Computed values

harmonic transition-state theory on r2SCAN+rVV10//rev-vdW-DF2 run on reaction Ru(Cp)* → Ru(cyclo[CCHCHCHCH])* + H* on Ru(10-11) (remark: the same calculation in rev-vdW-DF2 missed its lab check on barriers) finished: base-10 logarithm of the forward reaction rate constant in s⁻¹ at 200 °C = 3.8, base-10 logarithm of the forward reaction rate constant in s⁻¹ at 300 °C = 5.3, base-10 logarithm of the forward reaction rate constant in s⁻¹ at 400 °C = 6.4, log10 of the backward rate constant in site⁻¹ s⁻¹ at 300 °C and unit coverages = 2.6
harmonic transition-state theory on rev-vdW-DF2 run on reaction MoCp(CO)* → Mo(CO)* + (Cp)* on Mo(110) (remark: this method missed its lab check on barriers; close to its periodic image, so may depend on the cell's size) finished: base-10 logarithm of the forward reaction rate constant in s⁻¹ at 200 °C = 2.0, base-10 logarithm of the forward reaction rate constant in s⁻¹ at 300 °C = 3.9, base-10 logarithm of the forward reaction rate constant in s⁻¹ at 400 °C = 5.2
harmonic transition-state theory on rev-vdW-DF2 run on AlH3F* → AlH2F* + H* on the Al-terminated RuAl(100) surface (remark: this method missed its lab check on barriers) finished: base-10 logarithm of the forward reaction rate constant in s⁻¹ at 200 °C = 3.8, base-10 logarithm of the forward reaction rate constant in s⁻¹ at 300 °C = 5.6, base-10 logarithm of the forward reaction rate constant in s⁻¹ at 400 °C = 6.8, log10 of the backward rate constant in site⁻¹ s⁻¹ at 300 °C and unit coverages = 10.0
harmonic transition-state theory on RPBE//rev-vdW-DF2 run on C–N bond scission in CN* to give C* and N* on Ir(111) at a precoverage of 3.9 C/nm², 1.03 nm² surface supercell (remark: the barrier may be too high, as the path starts above the reactants' lowest state; the layer rearranges into a higher form than its reference, and a lower one may exist; the search may have missed a lower arrangement of the layer) finished: base-10 logarithm of the forward reaction rate constant in s⁻¹ at 200 °C = -14.0, base-10 logarithm of the forward reaction rate constant in s⁻¹ at 300 °C = -9.5, base-10 logarithm of the forward reaction rate constant in s⁻¹ at 400 °C = -6.3, log10 of the backward rate constant in site⁻¹ s⁻¹ at 300 °C and unit coverages = -1.1
harmonic transition-state theory on optB88-vdW//rev-vdW-DF2 run on surface reaction NH3* + Cl* → NH2* + HCl* on the Si-terminated NbSi2(10-12) surface (remark: the same calculation in rev-vdW-DF2 missed its lab check on barriers) finished: log10 of the forward rate coefficient in s⁻¹ per surface site at 200 °C, for unit coverages of the reactants = 0.7, log10 of the forward rate coefficient in s⁻¹ per surface site at 300 °C, for unit coverages of the reactants = 2.9, log10 of the forward rate coefficient in s⁻¹ per surface site at 400 °C, for unit coverages of the reactants = 4.4, log10 of the backward rate constant in site⁻¹ s⁻¹ at 300 °C and unit coverages = 7.7
harmonic transition-state theory on optB88-vdW//rev-vdW-DF2 run on reaction Rh(acac)(CO)2* + O* → Rh(CH3C(O)CHC(CH2)O)(CO)2* + OH* on Rh(211), acac: acetylacetonate (remark: the same calculation in rev-vdW-DF2 missed its lab check on barriers) finished: log10 of the forward rate coefficient in s⁻¹ per surface site at 200 °C, for unit coverages of the reactants = -1.4, log10 of the forward rate coefficient in s⁻¹ per surface site at 300 °C, for unit coverages of the reactants = 1.0, log10 of the forward rate coefficient in s⁻¹ per surface site at 400 °C, for unit coverages of the reactants = 2.7, log10 of the backward rate constant in site⁻¹ s⁻¹ at 300 °C and unit coverages = -1.1
harmonic transition-state theory on optB88-vdW//rev-vdW-DF2 run on AlH(CH3)2F* dissociation to AlH(CH3)2* + F* on the RhAl(110) surface exposing both Al and Rh (remark: the same calculation in rev-vdW-DF2 missed its lab check on barriers; a pose with a barely broken bond is lower) finished: base-10 logarithm of the forward reaction rate constant in s⁻¹ at 200 °C = 4.7, base-10 logarithm of the forward reaction rate constant in s⁻¹ at 300 °C = 6.2, base-10 logarithm of the forward reaction rate constant in s⁻¹ at 400 °C = 7.2
harmonic transition-state theory on optB88-vdW//rev-vdW-DF2 run on surface reaction cyclo[CH2CH2CH2CH2CH2](ads) → cyclo[CH2CH2CH2CH2CH](ads) + H(ads) on W(110) (remark: the same calculation in rev-vdW-DF2 missed its lab check on barriers) finished: base-10 logarithm of the forward reaction rate constant in s⁻¹ at 200 °C = 6.3, base-10 logarithm of the forward reaction rate constant in s⁻¹ at 300 °C = 7.3, base-10 logarithm of the forward reaction rate constant in s⁻¹ at 400 °C = 8.1, log10 of the backward rate constant in site⁻¹ s⁻¹ at 300 °C and unit coverages = 3.2, log10 of the reactive sticking coefficient at 300 °C = -3.1
harmonic transition-state theory on r2SCAN+rVV10//rev-vdW-DF2 run on ring opening of adsorbed cyclo[C(CC)CCHCHCH] to adsorbed CCHCHCHCCC on the mixed Al/Co-terminated CoAl(110) surface (remark: the same calculation in rev-vdW-DF2 missed its lab check on barriers; the slab's lower magnetic state isn't used) finished: base-10 logarithm of the forward reaction rate constant in s⁻¹ at 200 °C = 4.2, base-10 logarithm of the forward reaction rate constant in s⁻¹ at 300 °C = 5.9, base-10 logarithm of the forward reaction rate constant in s⁻¹ at 400 °C = 7.0, log10(k_rev/s⁻¹) at 300 °C = 7.3
harmonic transition-state theory on RPBE//rev-vdW-DF2 run on surface reaction SiN(CH3)2(ads) + H(ads) → HN(CH3)2(ads) + Si(ads) on Si-terminated PtSi(011) (lattice parameters b < a < c) (remark: the saddle is only one stage's, and another may be higher; DFT didn't follow the whole path) finished: log10 of the forward rate coefficient in s⁻¹ per surface site at 200 °C, for unit coverages of the reactants = -0.1, log10 of the forward rate coefficient in s⁻¹ per surface site at 300 °C, for unit coverages of the reactants = 2.4, log10 of the forward rate coefficient in s⁻¹ per surface site at 400 °C, for unit coverages of the reactants = 4.2, log10 of the backward rate constant in site⁻¹ s⁻¹ at 300 °C and unit coverages = 4.3
harmonic transition-state theory on r2SCAN+rVV10//rev-vdW-DF2 run on elementary reaction Ti(CH3C(CH2)CH3)F3* → TiF3* + CH3C(CH2)CH3* on the Al termination of Al3Ti(110) (remark: the same calculation in rev-vdW-DF2 missed its lab check on barriers; may include the slab's own magnetism; no saddle was found on the path) finished: base-10 logarithm of the forward reaction rate constant in s⁻¹ at 200 °C = 9.0, base-10 logarithm of the forward reaction rate constant in s⁻¹ at 300 °C = 10.3, base-10 logarithm of the forward reaction rate constant in s⁻¹ at 400 °C = 11.3, log10 of the backward rate constant in site⁻¹ s⁻¹ at 300 °C and unit coverages = 11.6
harmonic transition-state theory on optB88-vdW//rev-vdW-DF2 run on decomposition of surface-bound SiH3SiH2SiH2 to surface-bound SiH3SiH2 and SiH2 on silicon-terminated CoSi2(111) (remark: the same calculation in rev-vdW-DF2 missed its lab check on barriers; a pose with a barely broken bond is lower) finished: base-10 logarithm of the forward reaction rate constant in s⁻¹ at 200 °C = 9.2, base-10 logarithm of the forward reaction rate constant in s⁻¹ at 300 °C = 9.7, base-10 logarithm of the forward reaction rate constant in s⁻¹ at 400 °C = 10.1
harmonic transition-state theory on optB88-vdW//rev-vdW-DF2 run on surface reaction CF3C(O)2CHC(O)CF2O_ads → CF2C(O)CHC(CF3)(O)O_ads + O_ads on single-crystal Cu(111) (remark: the same calculation in rev-vdW-DF2 missed its lab check on barriers) finished: base-10 logarithm of the forward reaction rate constant in s⁻¹ at 200 °C = -3.0, base-10 logarithm of the forward reaction rate constant in s⁻¹ at 300 °C = -0.2, base-10 logarithm of the forward reaction rate constant in s⁻¹ at 400 °C = 1.8, log10 of the backward rate constant in site⁻¹ s⁻¹ at 300 °C and unit coverages = 9.5
harmonic transition-state theory on RPBE//rev-vdW-DF2 run on the reaction CNC(CH3)NC* + O* → CNC(CH2)NC* + OH* on Co(0001) finished: log10 of the forward rate coefficient in s⁻¹ per surface site at 200 °C, for unit coverages of the reactants = -5.7, log10 of the forward rate coefficient in s⁻¹ per surface site at 300 °C, for unit coverages of the reactants = -2.7, log10 of the forward rate coefficient in s⁻¹ per surface site at 400 °C, for unit coverages of the reactants = -0.6, log10 of the backward rate constant in site⁻¹ s⁻¹ at 300 °C and unit coverages = 5.8
harmonic transition-state theory on optB88-vdW//rev-vdW-DF2 run on CH3C(CH)NCHCHNC(CH3)CH3* dissociation to CH3C(CH)NCHCHNC(CH2)CH3* + H* on the NiAl(110) surface exposing both Al and Ni (remark: the same calculation in rev-vdW-DF2 missed its lab check on barriers) finished: base-10 logarithm of the forward reaction rate constant in s⁻¹ at 200 °C = 4.5, base-10 logarithm of the forward reaction rate constant in s⁻¹ at 300 °C = 5.9, base-10 logarithm of the forward reaction rate constant in s⁻¹ at 400 °C = 6.8, log10 of the backward rate constant in site⁻¹ s⁻¹ at 300 °C and unit coverages = 6.9
harmonic transition-state theory on optB88-vdW//rev-vdW-DF2 run on reaction Si2H6* → 2 SiH3* on Si-terminated tetragonal MoSi2(112) precovered with 7.3 O per nm², 1.24 nm² surface supercell (remark: the same calculation in rev-vdW-DF2 missed its lab check on clean surfaces' barriers; the surface itself rearranges; the layer rearranges into a lower form than its reference; the layer has a lower arrangement that the search missed; counts from the reactant's rearranged layer; may include a further rebuilding of the surface; DFT didn't follow the whole path) finished: base-10 logarithm of the forward reaction rate constant in s⁻¹ at 200 °C = 6.0, base-10 logarithm of the forward reaction rate constant in s⁻¹ at 300 °C = 7.1, base-10 logarithm of the forward reaction rate constant in s⁻¹ at 400 °C = 7.8, log10 of the backward rate constant in site⁻¹ s⁻¹ at 300 °C and unit coverages = -7.9